Calculated properties

electron-impact fragmentation of IrOF$_4$ gas into the anion IrF$_4$⁻ and the atomic cation O⁺ / PBE0-D3(BJ)//ωB97X-D3(BJ) (remark: not checked against measurements) / thermochemical threshold energy at 0 K: 12.36 eV